DFT results

the reaction Zn(C2H5)* + IrCl3* → Zn(C2H5)Cl* + IrCl2* on Ir(111) by harmonic transition-state theory on optB88-vdW//rev-vdW-DF2 (remark: the same calculation in rev-vdW-DF2 missed its lab check on barriers; a bond is so stretched that an adsorbate may be little more than its pieces) → log10 of the backward rate constant in s⁻¹ (300 °C, per site at unit coverages) 5.2
gas-phase dissociative electron attachment e⁻ + LaCl2(OiPr) → LaCl2 + OiPr⁻ by ωB97M-V//ωB97X-D3(BJ) (remark: not checked against measurements) → thermochemical threshold energy at 0 K 3.39 eV